Q: What does r2SCAN+rVV10 give for a single silicon impurity atom in Bi2MnCa in P4/nmm (remark: it replaces Bi; with a chemical potential of -0.12 eV for the replaced atom)?
A: The heat of solution from its element is 0.44 eV.

Q: What does HSE06 give for Mg on Ag's site in AgMgGaSe3 in Cm?
A: The transition level above valence band (+1/0) is 1.27 eV and the transition level below conduction band (+1/0) is 0.03 eV.

Q: What does r²SCAN give for the (10-10) facet of InCa3Na3P4 in P63mc (Ca termination above 2 Na, from the bulk band edges)?
A: The electron affinity is 1.28 eV.

Task: estimate the HSE06 result for the S_O-Sn_Zn associate in ZnO.
Answer: net spin moment (charge +2) 0 μB and net spin moment (charge 0) 0 μB

Task: estimate the HSE06 result for the (11-20) facet of LaSrPS in R3m (LaSrPS termination above LaSrPS, from the bulk band edges).
Answer: ionization energy 4.31 eV

Task: estimate the r2SCAN with HSE06 band edges result for the point defect H_i in Al3InN4 in Cm.
Answer: transition level above valence band (+1/-1) 2.64 eV and transition level below conduction band (+1/-1) 0.87 eV

Task: estimate the r2SCAN+rVV10 with HSE06 band edges result for the point defect Sb_Mo in alpha-MoO3 (chemical potential limit: equilibrium with host decomposition phases).
Answer: formation energy with Fermi level in mid gap 2.39 eV

Task: estimate the r2SCAN with HSE06 band edges result for Ti on Al's site in Al2O3 in Pna21 (site 4a at 0.17 0.03 0).
Answer: transition level above valence band (+1/0) 4.30 eV, transition level below conduction band (+1/0) 2.70 eV, transition level above valence band (0/-1) 6.28 eV and transition level below conduction band (0/-1) 0.72 eV